DFT results

Compound	Symmetry	Functional	Computed energy band gap [eV]
calcium rhodium oxide (CaRh2O6)	P-31m	TM	0.0